Calculated properties

We ran r2SCAN on r2SCAN+rVV10 geometries on a surface O atom (bonded to Si, and to Ru of the adsorbate; accepting an H bond from O; 0.4 Å below the adsorbate-free surface's top heavy atom) beside the adsorbed product of the step O-H* + RuCpEt(CO)2 → O-Ru(C5H5)(CO)2* + C2H6 on (101)-oriented α-cristobalite SiO2 with a single-silanol surface concentration of 4.9 × 10¹⁴ cm⁻² (coverage = 0.61/nm2) (remark: the product may have lower forms) and found that its Bader charge of O (ground state) is -1.40 e and its Bader charge of O (with the core hole, counting its charge) is -0.84 e.
When a surface O atom (bonded to Hf, and to Si of the adsorbate; accepting an H bond from O; level with the adsorbate-free surface's top heavy atom) beside the adsorbed product of the step O-H* + Si2Cl6 → O-Si(SiCl3)Cl2* + HCl (SiCl3 = trichlorosilyl) on hydroxylated monoclinic HfO2 (-111) facet with 2.3 terminal OH and 2.3 μ-OH groups per nm² (coverage = 0.76/nm2) is calculated with r2SCAN on r2SCAN+rVV10 geometries (remark: the product may have lower forms), the Bader charge of O (ground state) is -1.46 e and the Bader charge of O (with the core hole, counting its charge) is -0.86 e.
When an O atom (in C2H6AlO3; bonded to C and O; accepting an H bond from O) of the adsorbed product of the step O-AlMe2* + O3 → O-AlMe(OOOMe)* (earlier: AlMe3 monomer binds at O-H and loses Me as CH4) on hydroxylated α-Al2O3(0001) (15.3 bridging OH/nm²) (coverage = 0.73/nm2) is calculated with r2SCAN on r2SCAN+rVV10 geometries (remark: the product may have lower forms; less sure, as electrons probably drifted into a level that the hole pulls down), the Bader charge of O (with the core hole, counting its charge) is -0.38 e and the adsorbate's gain of Bader electrons with the core hole (which overstates the charge transfer) is 0.12.